DFT results

We ran PBEsol on Mo4IrRhCo2 in P4/mmm (superlattice period 1 + 1) and found that its bulk modulus B0 is 298 GPa.
When TiVMo2Se4Te4 in P3m1 (superlattice period 1 + 1) is calculated with LDA (remark: doubtful: it includes the strain energy of another functional's geometry), the E_form is -0.5 eV atom⁻¹.
When CoNiPt2 in Pmmm (superlattice period 1 + 1) is calculated with PBEsol, the total magnetic moment per atom is 0.8 μB per atom.
We ran optB86b-vdW on Cr6CuPt in Pm-3 (superlattice period 1 + 1) (remark: doubtful: it includes the strain energy of another functional's geometry) and found that its E_form is 0.1 eV atom⁻¹.
We ran r2SCAN on LaGaTeSe in Pm (superlattice period 4 + 4) and found that its E_form is -1.4 eV atom⁻¹.
When Cs2AuCuTeSe in C2/m (superlattice period 2 + 2) is calculated with PBEsol, the E_form is -0.7 eV atom⁻¹.
When HfZrGa2Sn4 in Cmmm (1 + 1 superlattice) is calculated with PBEsol (remark: doubtful: differences from other cells or methods may come from unequal k-meshes, smearings or other settings), the DOS within ~0.4 eV of EF is 0.587 states/eV per atom.
When Ta2Mo2CoIrRh2 in Pmmm (2 + 2 superlattice) is calculated with r2SCAN+rVV10, the atomic volume is 15 Å³/atom.
When Ba2Ca2SeSTe2 in Pm (superlattice period 1 + 1) is calculated with LDA (remark: doubtful: it includes the strain energy of another functional's geometry), the E_form is -2.0 eV atom⁻¹.
We ran r2SCAN-L on FeNi5 in Cmmm and found that its DOS within ~0.4 eV of EF is 0.903 states/eV per atom, its electron spin polarization in an energy window around EF is -65.01 % and its maximum local spin moment is 2.907 Bohr magnetons.
We ran HSE06 on SnGe4C in Cm and found that its theoretical VBM–CBM gap is 0.0 eV.
We ran PBEsol on MoWB in P4/nbm (superlattice period 2 + 2) and found that its DOS within ~0.4 eV of EF is 0.585 states/eV per atom, its isotropic shear modulus μ (Hill approximation) is 160.7 GPa, its Hill-averaged Young's modulus is 414.6 GPa, its Poisson's ratio (Voigt–Reuss–Hill average) is 0.290, its polycrystalline longitudinal elastic wave velocity vl is 6.378 km s⁻¹ and its S-wave velocity of the polycrystalline material is 3.467 km s⁻¹.
When HfNiAuSi2 in I-4m2 is calculated with WC, the DOS within ~0.4 eV of EF is 0.354 states/eV per atom.
When LaZnGa2Ge in I4mm is calculated with MS1 (remark: doubtful: it includes the strain energy of another functional's geometry), the E_form is -0.5 eV atom⁻¹.
When VMoB3 in Amm2 (superlattice period 1 + 1) is calculated with AM05 (remark: doubtful: it includes the strain energy of another functional's geometry), the E_form is -0.7 eV atom⁻¹.
When AgIn2 in P63/mmc is calculated with PET-OMAD-S (machine-learned potential), the E_form is 0.0 eV atom⁻¹.